[r2SCAN with HSE06 band edges] RuO2/Si(111) (remark: this method failed its lab check): Schottky barrier Φn = 0.32 eV, Schottky barrier Φp = 0.80 eV
[r2SCAN+rVV10] hexagonal TaB2(0001)/hexagonal CuScO2(11-22) junction: minimum interfacial distance = 1.91 Å, interface dipole barrier = 1.73 eV
[r2SCAN+rVV10] tetragonal Nb3Si2(111)/rhombohedral Sb2Te3(0001) junction (remark: this method failed a lab check: work of separation): separation work = 2.03 J/m2
[a dielectric-dependent hybrid + SOC] CaSnO3–LaScO3 heterointerface, coherently strained to (001)-oriented LaScO3: valence-band offset (first layer minus the second layer) = -0.688 eV, calculated band gap Eg of the first layer = 4.529 eV, calculated band gap Eg of the second layer = 6.168 eV
[r2SCAN with hybrid band edges] amorphous Ge0.8B0.2O1.9 on GaN (remark: a learned potential made the glass; this method failed a lab check: barrier for electrons): conduction-edge offset (insulator relative to the semiconductor) = 1.61 eV
[r2SCAN+rVV10 with HSE06 band edges] C2/c Ta6S(100) on Pca21 ZrO2(110) (remark: this method failed a lab check: a barrier's change between two metals on one substrate): Schottky barrier Φn = 1.18 eV, Schottky barrier Φp = 4.32 eV
[r2SCAN+rVV10] tetragonal Ta2Se(001)/TiO2(100) (P42/mnm) junction: minimum interfacial distance = 2.90 Å, interface dipole barrier = -1.74 eV
[r2SCAN+rVV10] Pbcn Mo2C(010) on Fm-3m Co(100): separation work = 4.61 J/m2, minimum interfacial distance = 1.92 Å, contact potential across the interface = -0.16 eV
[r2SCAN+rVV10 with HSE06 band edges] HfO2(010) (Pbca) deposited on orthorhombic Gd3NbO7(010) (remark: 4f levels left out): valence-band offset (film minus the substrate) = -2.30 eV, conduction-band offset (film minus the substrate) = -0.55 eV
[r2SCAN+rVV10] hexagonal InGaO3(10-10)/orthorhombic SrGd2O4(100) junction: separation work = 2.36 J/m2, minimum interfacial distance = 1.91 Å, interface dipole barrier = 1.90 eV
[r2SCAN+rVV10] wurtz-stannite Cu2MgSiSe4(010)/β-SiB3(110) junction: separation work = 1.19 J/m2, minimum interfacial distance = 2.02 Å, interface dipole barrier = 0.24 eV
[r2SCAN+rVV10] ε-Cu15Si4(100)/cubic TiC(100) junction: separation work = 2.53 J/m2, minimum interfacial distance = 1.87 Å, contact potential across the interface = 0.08 eV